With r2SCAN, we obtain for IrGe (space group Pnma) a contribution of germanium p states to the DOS at the Fermi energy of 0.153 per eV per atom of any kind.

Calculations on GaGe<sub>2</sub> (space group Imm2) with r2SCAN yield a contribution of germanium p states to the DOS at the Fermi energy of 0.250 per eV per atom of any kind.